DFT results

Q: What does r²SCAN give for Pt3 Si3 Ti2 Zr1 (space group P3m1) (+1% (0001) biaxial strain)?
A: The out-of-plane strain normal to (0001) is -0.764 %.

Q: What does PBEsol give for O1 Pb4 Sb2 (space group I4/mmm)?
A: The B_0 is 56 GPa.

Q: What does r²SCAN give for Rh1 Ru2 (space group P-6m2)?
A: The electronic DOS in a window of about ±0.2 eV centered on the Fermi energy is 0.918 states/eV per atom.

Q: What does OFR2 give for ZrGe (space group Cmcm) (+3% biaxial strain in the (001) plane)?
A: The mean atomic volume is 19 A^3/atom.